Calculations on Cd<sub>Al</sub> in Ti<sub>2</sub>TaAlC<sub>2</sub> in P-3m1, No. 164 (x_Cd = 12.5%) with BEEF-vdW yield a density of states within about 0.4 eV of the Fermi energy of 0.357 states/eV per atom.
With GGA-PBEsol, we obtain for a (100)-oriented FeGaAl surface in I4mm, No. 107 (film 12.1 angstroms in thickness) (remark: doubtful) an E<sub>vac</sub> − E<sub>F</sub> of 4.26 eV.
With r²SCAN, we obtain for a (11-20)-oriented NaLi<sub>2</sub>LaP<sub>2</sub> surface in P-3m1, No. 164 (film 10.7 angstroms in thickness) an electron affinity of 2.58 eV.
Calculations on the (001) surface of NiSiO3 in C2/c (9.7 Å film) with HSE (remark: doubtful: the cells may differ in a second way, such as a distortion that only some of them made, so their differences needn't come from the stated change) yield a γ<sub>surf</sub> of 1.17 J/m^2.